DFT results

Calculations on one impact of a neutral 14 eV Ar atom on (0001) facet of a graphite crystal (incident at 45° from the normal, on a line that passes 1.26 Å from C at the top and 0.43 Å from C at the top, slab at 0 K, at the moment of the greatest force on the projectile) with r2SCAN molecular dynamics (remark: one trajectory, not a mean) yield a force on the bombarding species of 11.7 eV/Å, a d(projectile–nearest C) of 2.06 Å, an instantaneous penetration depth of the projectile from the topmost host atom (negative above it) of -1.74 Å and an Ek(projectile) of 8.03 eV.

With r2SCAN molecular dynamics, we obtain for one impact of a neutral 25 eV Ar atom on Si0.5Ge0.5(100)-p(2×2) (clean, buckled dimers) (incident along the normal, on a line that passes 0.68 Å from Ge 4.4 Å below the top and 1.25 Å from Si 5.8 Å below the top, slab at 0 K, at the moment of the greatest force on the projectile) (remark: one trajectory, not a mean) a force on the bombarding species of 33.0 eV/Å, a d(projectile–nearest Ge) of 1.61 Å and an Ek(projectile) of 2.17 eV.